First-principles data

| Formula | Space group | Theory | Remark | Highest Γ-point phonon frequency [1/cm] |
|---|---|---|---|---|
| cubic Co$_{8}$Mn$_{3}$FeGa$_{4}$ | Pm-3m | SevenNet-0 (machine-learned potential) | without LO-TO splitting | 258 |
| Ge4 Nd1 Rh6 | P-6m2 | SevenNet-0 (machine-learned potential) | without LO-TO splitting | 229 |